First-principles data

crystal; space group; case; functional; remark; result
Pd2Si; P-62m, No. 189; Zr solute, rich limits set by the pure elements or spontaneous vacancies, ignoring other compounds; PBEsol on r2SCAN geometries; "the same calculation in r2SCAN missed its lab check; this route is in doubt"; "equilibrium activation energy Q for diffusion via Pd vacancies in the Pd-rich limit, measured from its lowest-energy site 4.32 eV; Si-rich equilibrium activation enthalpy of diffusion via V_Pd, with its most stable site as the zero of energy 1.98 eV"
the reaction CH3CCH* → CH3CC* + H* on Al/Ni-terminated NiAl(110) precovered with 5.3 Al(CH3) per nm²; -; 0.94 nm² cell; optB88-vdW//rev-vdW-DF2; not checked against measurements; reaction energy with each species adsorbed separately 0.55 eV
decomposition of adsorbed Si3H8 to adsorbed SiH3SiH2SiH2 and adsorbed H on silicon-terminated TaSi2(10-12) with 11.8 preadsorbed silicon atoms per square nanometer; -; 1.53 nm² cell; RPBE//rev-vdW-DF2; not checked against measurements; reaction energy with each species adsorbed separately -1.30 eV
bare (001) surface of monoclinic ZrO2; -; "O atom (in ClMoO2; bonded to Mo, and to Zr of the surface; O-Mo 1.78 Å, O-surface Zr 2.14 Å) of reacted MoO2Cl2 (split into ClMoO2 (on O and Zr) and Cl (on Zr)), coverage 0.93 per nm²"; HSE06 ΔSCF on r2SCAN+rVV10 geometries; "not checked against measurements; the surface is metastable, as it has a lower form; other products may be lower"; ΔBE(O 1s) vs. O bonded to Mo in MoO2Cl2(g) -1.65 eV
calcium and germanium co-doped zinc blende GaN, 4.17 at.% Ca and 4.17 at.% Ge on the cation sublattice; -; stress-free, one quasi-random Ga44Ca2Ge2N48 cell; r2SCAN+rVV10; not checked against measurements; cell length a 4.517 Å
rutile TiO2; P42/mnm; Mg on Ti's site next to a vacancy of O, charge +1, spin 1/2, about C1 symmetry, nucleus: Mg with 5 O at 1.95 to 2.02 Å, part of the defect, 2.0 Å from the atom with the most spin; HSE06 hybrid DFT; "this charge is never the stable one; the isotropic part lacks core polarization"; "²⁵Mg principal hyperfine coupling constant of smallest magnitude 2.87 MHz; ²⁵Mg A-tensor eigenvalue ranked second by absolute value 3.69 MHz; magnesium-25 hyperfine interaction along the principal axis of strongest coupling 3.78 MHz"
amorphous indium gallium zinc oxide with an atomic ratio of In:Ga:Zn = 2:3:1; -; "O atom (bonded to 2 Ga; to 3 Ga without the defect; 3.03 Å from the defect) at interstitial H (charge -1; as H on metal; nearest metals Ga at 1.5 Å, Ga at 2.4 Å, Ga at 2.8 Å, Ga at 3.1 Å and Ga at 3.3 Å)"; LAK on r2SCAN geometries; "such values missed their lab check; a learned potential made the glass; usually not the lowest form at this charge; includes a lasting rearrangement of the glass"; NQCC C_Q for ¹⁷O -4.39 MHz
am-SiO2 with a surface OH concentration of 4.1 per nm²; -; "N atom (in C8H20HfN2; bonded to 2 C and Hf; one of 2 alike) of the adsorbed product of the step O-H* + O-Hf(NEt2)3* → (O)2Hf(NEt2)2* + HNEt2 (earlier: Hf(NEt2)4 binds at O-H and loses NEt2 as HNEt2), coverage 0.69 per nm²"; r2SCAN ΔSCF on r2SCAN+rVV10 geometries; "not checked against measurements; one small patch, and a learned potential made the glass; the surface is metastable, as it has a lower form; the product may have lower forms"; "N 1s BE shift from N bonded to 2 C and Hf in gas-phase TDEAH precursor 0.16 eV; initial-state part of the N 1s shift (relative to N bonded to 2 C and Hf in gaseous Hf(NEt2)4) 0.58 eV"
bare (-111) surface of monoclinic HfO2; -; "surface Hf atom (bonded to 5 O, and to C of the adsorbate; 1.0 Å below the adsorbate-free surface's top heavy atom) beside reacted CF2 (split into CF (on Hf and O) and F (on Hf)), coverage 0.76 per nm²"; r2SCAN+rVV10; other products may be lower; "shortest Hf–O bond 2.01 Å; largest bonded Hf–O distance 2.27 Å; r(Hf_surf–C_ads) 2.30 Å"
ordered Hf0.5Zr0.5O2; Pc, No. 7; aluminum at the hafnium position neighboring the hydrogen interstitial (Al_{Hf}–H_{i}), polar orthorhombic phase, Hf and Zr in alternate (001) planes, charge +1, spin 1/2, about C1 symmetry, nucleus: O with 2 Hf at 2.06 to 2.13 Å and 1 Zr at 2.19 Å, 2.59 Å from the atom with the most spin; r2SCAN on HSE06 geometries; "a lower, rearranged state exists; in a test radical the isotropic part was over 25% off the all-electron value"; "isotropic ¹⁷O hyperfine constant A_iso -18.0 MHz; ¹⁷O anisotropic HFCC A_aniso (A∥ = A_iso + 2A_aniso) -18.7 MHz"
Ti(N(CH3)2)2Cl2 adsorbed on Si-terminated C54-TiSi2(111) precovered with 8.8 Cl per nm²; -; 1.36 nm² cell; optB88-vdW//rev-vdW-DF2; "the same calculation in rev-vdW-DF2 missed its lab check on clean surfaces; the surface itself rearranges; the layer rearranges into a lower form than its reference; the search may have missed a lower arrangement of the layer; may include a further rebuilding of the surface; it binds differently on the clean surface"; ΔE_ads relative to the clean surface (positive = weaker adsorption) 1.05 eV
(100) surface of body-centred tetragonal (P42/mnm) ZnO; -; with water at a chemical potential of -1.5 eV from a free molecule's energy at 0 K, lowest termination found; r2SCAN+rVV10; not checked against measurements; "surface energy γ 0.92 J/m²; areal density of H2O 0 H2O per nm²"
β-N4Si3; -; scandium at the silicon position (ScSi), charge 0, spin 1/2, about Cs symmetry, nucleus: Si with 4 N at 1.71 to 1.74 Å, 1.74 Å from the atom with the most spin, the higher in isotropic coupling's size of 2 such; PBEsol on HSE06 geometries; the isotropic part lacks core polarization; "²⁹Si isotropic hyperfine coupling constant 16.1 MHz; ²⁹Si anisotropic hyperfine parameter b (with A∥ = a + 2b) -0.18 MHz"
SiTi; Pnma, No. 62; oxygen interstitial neighboring a vacancy on the titanium sublattice (O_{i}–V_{Ti}); r2SCAN meta-GGA; -; "Ω_rel (supercell size: 192 sites) 2.0 Å3; d_min(defect–Si) 1.76 Å; d(O–vac) 1.65 Å; Bader charge on the O point-defect atom -1.49 e"
inward diffusion of B at the Rh(100) surface; -; 1.7 B atoms/nm², from its most stable site on the surface to that up to 2.15 Å deep; rev-vdW-DF2; not checked against measurements; "zero-point-exclusive overall barrier height 1.32 eV; ΔE_ZPE (transition state minus initial state) -0.03 eV; pre-exponential factor at 300 °C 1.1e+13 s⁻¹"
P63mc 4H-SiC with 2.78% O occupancy of the C sublattice (1.3×10²¹ cm⁻³); -; periodic array of neutral dopants, site beside 4 Si (quasi-cubic), at the undoped r2SCAN lattice, site symmetry m, no spin-orbit coupling; LAK on r2SCAN geometries; "not checked against measurements; another form is close in energy, and other methods may prefer it; other states lie between the host-like edges"; calculated change in Eg with doping (host-like valence edge to host-like conduction edge) 0.043 eV
tetragonal O3SrTi; I4/mcm, No. 140; platinum at the titanium position (PtTi), charge -1, spin 1/2, about C1 symmetry, nucleus: Ti with 6 O at 1.79 to 2.03 Å, 3.93 Å from the atom with the most spin; HSE06 hybrid DFT; "not checked against measurements; some of the distortion may be the host's own"; "CQ(⁴⁷Ti) -26.9 MHz; EFG asymmetry parameter η 0.13"
Nb; Im-3m; Fe on Nb's site; GGA-PBEsol; this method missed its lab check; relaxation volume -8.1 Å3
intermediate of the gas-phase silylation Rh(hfac)(CO)2 + SiH2Cl2 → Rh(SiHCl2)(CO)2 + Hhfac; -; "singlet, whose only reacting bonds are the old Rh-O and the new Rh-Si; Hhfac: hexafluoroacetylacetone (enol), hfac: hexafluoroacetylacetonate"; r2SCAN-D4//ωB97X-D3(BJ); not checked against measurements; ΔH(298 K) relative to separated reactants -15.4 kJ/mol
interstitial H in amorphous In-Ge oxide (In:Ge = 5:1); -; -; r2SCAN meta-GGA; "a learned potential made the glass; not checked against measurements; the RPA puts such levels lower in energy"; standard deviation across samples of the (+1/-1) charge transition level, using the most stable site for each charge state (hydride only for charge -1) 0.12 eV
cubic La2O3; Ia-3; P on La's site, on the 8a site with 6 O neighbours at a mean 2.45 Å; r2SCAN with HSE06 band edges; a further charge may be stable; "highest thermodynamically stable charge state 2 e; lower limit of the stable charge states 0.00 e"
CaTiO3 in the perovskite structure with 4 Sr and 4 Hf substituting for Ca and Ti, respectively, per 8 f.u.; -; one quasi-random cell, stress-free, space group P1, pseudocubic axes a ≤ b ≤ c; PBEsol on r2SCAN+rVV10 geometries; not checked against measurements; "mean Z*aa(Ca) 2.56 e; avg. Ca Born effective charge (BEC, bb component) 2.55 e; avg. Ca Born effective charge (BEC, cc component) 2.42 e; mean Z*aa(Sr) 2.46 e; avg. Sr Born effective charge (BEC, bb component) 2.49 e; avg. Sr Born effective charge (BEC, cc component) 2.65 e"
amorphous Si2N2O network; -; reaction Si-N + H2S → Si-SH + H-N of one molecule with one Si-N bond, at one 1.73 Å bond picked as typical, with the attacked Si bonded to 1 O and 3 N, and the leaving N to 3 Si at angles of 108° and 111° to the bond; rev-vdW-DF2 on r2SCAN+rVV10 geometries; "the same calculation in r2SCAN+rVV10 missed its lab check on reaction energies; a learned potential made the glass; the attacked bond doesn't fully break"; ΔE_rxn (vs. free molecule + empty glass, negative = favourable) 3.42 eV
monoclinic Ga2O3; -; nitrogen at the oxygen position neighboring zinc at the gallium position (NO–ZnGa), charge +2, spin 1, on the Ga site with 4 O at a mean 1.84 Å and the O site with 3 Ga at a mean 1.91 Å, about C1 symmetry, nucleus: O with 3 Ga at 1.85 to 1.94 Å, 2.68 Å from the atom with the most spin; r2SCAN on HSE06 geometries; "the ground state is unsure; in a test radical the isotropic part was over 25% off the all-electron value"; "isotropic ¹⁷O hyperfine constant A_iso -5.00 MHz; ¹⁷O anisotropic HFCC A_aniso (A∥ = A_iso + 2A_aniso) -2.82 MHz"